Relaxed structures from a DFT study of the gas-phase protolysis IrF6 + (CH3)2NNH2 → Ir(CH3N(CH3)NH)F5 + HF

They can include metastable forms and fragments. Learned potentials proposed many of the starting structures.

A free molecule (2 C, 5 F, 7 H, 1 Ir and 2 N atoms, doublet), relaxed in ωB97X-D3(BJ):
17
pbc="F F F"
Ir -0.794 -0.419 1.842
C 0.669 -0.462 -2.168
H 0.152 0.109 -2.953
H 0.388 -1.521 -2.237
H 1.757 -0.362 -2.301
N 0.294 0.066 -0.863
C 0.618 1.457 -0.55
H 1.63 1.51 -0.124
H 0.567 2.025 -1.488
H -0.104 1.847 0.175
N -0.216 -0.717 0.028
H -0.38 -1.656 -0.333
F 0.257 -1.867 2.408
F -1.423 -0.194 3.598
F 0.658 0.74 2.218
F -1.852 1.044 1.289
F -2.221 -1.599 1.461

The reactants' complex (2 C, 6 F, 8 H, 1 Ir and 2 N atoms, quartet), relaxed in ωB97X-D3(BJ):
19
pbc="F F F"
Ir -1.788 1.017 1.124
F -1.341 -0.844 1.43
F 0.047 1.547 1.459
F -1.329 0.771 -0.672
F -2.147 1.205 2.911
F -3.55 0.509 0.748
F -2.216 2.806 0.776
C 1.67 0.525 -1.174
H 1.605 1.403 -0.516
H 1.106 0.728 -2.092
H 2.722 0.3 -1.417
N 1.058 -0.604 -0.501
C 0.394 -1.68 -1.213
H 1.113 -2.481 -1.45
H -0.421 -2.065 -0.584
H -0.034 -1.271 -2.136
N 1.253 -0.741 0.799
H 1.348 0.164 1.267
H 0.51 -1.287 1.241
